HSE06 with spin-orbit coupling predicts that WOBr₄ [I4] has a VBM k-linear spin-splitting strength (HSE06+SOC) of 0.11 eV Å, an overall uniaxial spin fraction at the conduction band minimum in HSE06 of 50 %, a difference between the minimum direct gap and the fundamental gap (HSE06+SOC) of 0.00 eV, an overall single-axis fraction of the VBM spin texture (HSE06) of 65 % and a HSE06 VBM valley splitting of 0.000 meV.